Simulation summary

Q: What does r2SCAN+rVV10 give for ordered Mg1.5Cd0.5Pd3Si [R3m]?
A: The density of states within about 0.4 eV of the Fermi level is 0.254 states/eV per atom.